Simulation summary

Crystal, Case, Theory, Remark, Result
"fluorinated m-HfO₂(-111), F areal density 18.3 × 10¹⁴ cm⁻²", "etch step HBr(g) → Br (on 1 Hf) + H (on 1 O), with the surface's Hf-F and Hf-F formed, and O-Hf and Hf-F parted (HBr splitting its H-Br bond, starting over Hf and O), 1.31 nm^2 surface supercell", HSE06-D3(BJ)//r2SCAN+rVV10, "not checked against measurements; a higher saddle may lie on the way; the saddle covers only a later part of the step; the saddle covers only part of the step; the surface is metastable, as it has a lower form", reverse barrier 0.09 eV
Sn4 cluster adsorbed on Si(111) with 1 ML H (H to top Si atom ratio of 1:1), "lowest-energy isomer identified, without surface reaction", rev-vdW-DF2, the same calculation in r2SCAN+rVV10 missed its lab check; the intact adatom is only metastable; rests on an intact structure that is metastable against reacting with the surface; the flat form isn't level, "−E_form per atom of the adsorbed cluster, relative to isolated adatoms (positive = stable) 1.64 eV; ΔE for detaching one adatom to infinite separation on the surface 2.54 eV"